SrInAlTe<sub>4</sub> (space group P4/nbm) by DFT (PBEsol) -> minimum optical phonon frequency ω<sub>min</sub> at the Γ point (imaginary modes negative) 39.26 cm-1
Zr<sub>3</sub>S<sub>2</sub>Te<sub>4</sub> (space group R3) by r²SCAN+D3(BJ) -> formation enthalpy -1.32 eV atom⁻¹